First-principles data

| Formula | Symmetry | Case | Theory | Remark | Result |
|---|---|---|---|---|---|
| rhombohedral NiCo2Ta | R-3m, #166 | - | MACE-MPA-0 (machine-learned potential) | - | atomic volume 12.2 A^3/atom |
| monoclinic Ga2In3P2Sb3 | C2, #5 | Ni-on-Ga substitution (Ni_Ga), 1 in 6 | DFT-r2SCAN | - | unit-cell edge length a 13.60 Å; b-axis lattice constant 6.101 Å; c 9.638 Å; average of the 4 shortest interatomic distances from the doping site 2.403 Å; lattice volume change on a per-atom basis -1.525 % |
| B-Ta2O5 | C2/c, #15 | In-on-Ta substitution (In_Ta), 1 in 8 | mBJ | - | M_tot per cell 2 μB; largest local spin magnetic moment μ_spin 0.776 μB |
| In7P2As4Sb | R3m | neutral In vacancy (site 1 of 7), 42-atom cell | DFT-r2SCAN | - | mean outward relaxation of the nearest neighbours around the defect -0.088 Å; largest host-atom relaxation distance 0.403 Å |
| rhombohedral PdPtSi4(11-20) | R-3m, #166 | 8.2 Å film | DFT (LDA) | - | electron work function 4.78 eV |
| orthorhombic Cd7MgTe8 | Fmm2, #42 | neutral Te-site vacancy (V_Te) (site 3 of 4), 32-atom cell | DFT-HSE06 | - | mean outward relaxation of the nearest neighbours around the defect -0.153 Å; largest host-atom relaxation distance 0.898 Å |
| tetragonal TiSc4N4 | I4/m, #87 | - | DFT-PBEsol | - | atomic volume 12.0 A^3/atom |
| orthorhombic CrHfSi(010) | Pnma, #62 | 5.1 Å film | r²SCAN+rVV10 | doubtful: the run may have ended in a false, metastable or unconverged electronic or spin state | density of states N(E) averaged over approximately E_F ± 0.2 eV 0.775 states/eV per atom; spin polarization P close to the Fermi level 27.18 %; largest local spin magnetic moment μ_spin 3.275 μB |